reaction tmm* + O* → CH2C(CH)CH2* + OH* on Ru(0001), tmm: trimethylenemethane / rev-vdW-DF2 (remark: not checked against measurements) / reaction energy with each species adsorbed separately 0.93 eV
elementary step Si(CH₃)₂(OC(CH₃)(CHC(CH₃)(O)))* → Si(CH₃)₂* + acac* over Mo(110), acac: acetylacetonate / optB88-vdW//rev-vdW-DF2 (remark: not checked against measurements) / reaction energy with each species adsorbed separately -0.24 eV